Computed values

compound	space group	case	method	remark	E_form [eV]
AgCuNiSn	No. 166	V_Ni^0, 32-atom cell, μi = μi(pure element)	r2SCAN	-	-0.1
Hf3NbTi2C6	No. 12	Nb_Hf^0 (site 1 of 2), 24-atom cell, μi = μi(pure element)	HSE06	doubtful: it includes the strain energy of another functional's geometry	0.6
Mg3Zn5S5Se3	No. 156	V_Zn^0 (site 1 of 5), 64-atom cell, μi = μi(pure element)	PET-OMat-S (machine-learned potential)	-	2.9
Ca3Al4Sn2	P31m	neutral Al vacancy (9-fold site), 54-atom cell, from the pure elements	HSE06	doubtful: it includes the strain energy of another functional's geometry	1.0
La3Pt2Pd2Ge4	No. 71	V_La^0 (14-fold site), 33-atom cell, μi = μi(pure element)	r2SCAN+SOC	doubtful: it includes the strain energy of another functional's geometry	4.5
Pd5AuAl6	No. 10	V_Pd^0 (site 2 of 3), 24-atom cell, μi = μi(pure element)	PBEsol	-	1.8
La8P3NTe4	No. 166	V_La^0 (next to 3 P and 3 Te), 32-atom cell, μi = μi(pure element)	vdW-DF2	doubtful: it includes the strain energy of another functional's geometry	2.6
TaRhZn2	No. 99	V_Ta^0, 32-atom cell, μi = μi(pure element)	r2SCAN	-	2.1
Sr5Cu3	Fmmm	neutral Sr vacancy (4-fold site), 32-atom cell, Cu-rich	SOGGA11	doubtful: it includes the strain energy of another functional's geometry	-0.3
filled skutterudite LaPt4Ge12	-	H_i^0, 34-atom cell, μi = μi(pure element)	PBEsol	-	0.3
Fe4CoPd2Ni	No. 123	V_Fe^0, 32-atom cell, μi = μi(pure element)	PET-OMat-S (machine-learned potential)	-	1.4
ScCo4Al8	No. 139	V_Co^0, 26-atom cell, μi = μi(pure element)	HSE06	doubtful: it includes the strain energy of another functional's geometry	1.1
YbCdGe	No. 157	Cd_Ge^0 (next to 6 Cd and 3 Yb), 27-atom cell, μi = μi(pure element)	HSE06	doubtful: it includes the strain energy of another functional's geometry	0.8
In2GaP3	No. 31	P_i^0, 24-atom cell, μi = μi(pure element)	WC	-	2.7
ScBiSb2Te6	Cm	neutral Sb vacancy (site 2 of 2), 30-atom cell, from the pure elements	PET-OMat-S+D3(BJ) (machine-learned potential)	-	1.4
Zr5C3Sn2	No. 2	V_Zr^0 (site 3 of 3), 30-atom cell, μi = μi(pure element)	PBEsol	-	5.4